crystal  symmetry  system  theory  remark  configurational energy relative to the ordered R3m structure containing 40% unlike pairs [meV atom⁻¹]
ordered Mg₀.₂₅Cd₀.₅Zn₀.₂₅Te  R3m  R3m order with 10% unlike pairs  r²SCAN  -  0.719
ordered Ba₀.₅Sr₀.₅LaNO  R3m  R3m order with 10% unlike pairs  SevenNet-l3i5 (machine-learned potential)  -  46.56
BiNaS₂  Cm  -  r²SCANh  doubtful: it includes the strain energy of another functional's geometry  72.93
ZrTeFI  Pm  -  DFT-LDA  doubtful: it includes the strain energy of another functional's geometry  9.963
ordered GeSe₀.₅Te₀.₅  Cm  -  MACE-MPA-0 (machine-learned potential)  doubtful: it includes the strain energy of another functional's geometry  -10.56
CuCPS  Pm  -  PET-OMat-S (machine-learned potential)  -  -41.27
ordered Mg₀.₂₅Hg₀.₅Zn₀.₂₅Te  R3m  R3m order with 30% unlike pairs  mBEEF  doubtful: it includes the strain energy of another functional's geometry  -0.701